Calculated properties

[DFT-PBE] In2GaSb3 (Pm): d_min(In–first shell) = 2.824 angstrom, longest center-to-vertex distance in the In coordination polyhedron = 2.876 angstrom